First-principles data

* HfSnSSe3 [#156]: PBE+D3(BJ) lattice constant a 3.743 Å, lattice constant c 12.06 Å
* Mg2AsI [R3m]: DFT-PBE lattice constant a 4.461 Å, lattice constant c 23.03 Å, density 3.144 g/cm³, mean distance to the nearest neighbour 2.631 Å, shortest distance between two atoms 2.488 Å
* Si2CGe [#156], B_C center (site 2 of 2), with 12.5% boron: DFT-r2SCAN lattice constant a 3.467 Å, lattice constant c 11.79 Å, mean distance from the doped site to its 4 nearest neighbours 2.055 Å, change in volume per atom 0.571 %
* L21 VCo2Sn, Pb_Sn center, 1/8 substitution: DFT-PBE lattice constant a 6.034 Å, mean distance from the doped site to its 8 nearest neighbours 2.664 Å, change in volume per atom 0.685 %
* MnS [R-3m]: DFT-PBEsol lattice constant a 3.575 Å, lattice constant c 8.653 Å
* ordered W0.25Mo0.75Te2 [#25]: r2SCAN+rVV10 lattice constant a 3.546 Å, lattice constant b 14.21 Å, lattice constant c 6.143 Å
* CsCl-type RuSi [Pm-3m]: DFT-PBEsol lattice constant a 2.911 Å; vs experiment: a = 2.9 Å (α, CsCl type)
* Ti2C [C2/m]: DFT-PBE lattice constant a 5.342 Å, lattice constant b 3.082 Å, lattice constant c 5.147 Å
* ordered Hf0.5Ti0.5O2 [#12]: DFT-PBEsol lattice constant a 12.64 Å, lattice constant b 3.863 Å, lattice constant c 6.738 Å
* Ta3Nb3CN5 [#99], Se_N center (site 4 of 5), with 5% selenium: DFT-PBEsol lattice constant a 3.101 Å, lattice constant c 13.69 Å, mean distance from the doped site to its 6 nearest neighbours 2.527 Å, change in volume per atom 3.527 %
* Zr3NbC4 [#166], B_C center (next to 6 Zr), 1/16 substitution: DFT-r2SCAN lattice constant a 3.293 Å, lattice constant c 32.34 Å, mean distance from the doped site to its 6 nearest neighbours 2.369 Å, change in volume per atom 0.647 %
* kesterite-type Cu2ZnSnSe4, Pb_Sn center, 1/4 substitution: DFT-PBEsol lattice constant a 5.684 Å, lattice constant c 11.35 Å, mean distance from the doped site to its 4 nearest neighbours 2.707 Å, change in volume per atom 0.796 %